Simulation summary

* HfNbCN (Pmma): HSE calculated band gap 0.00 eV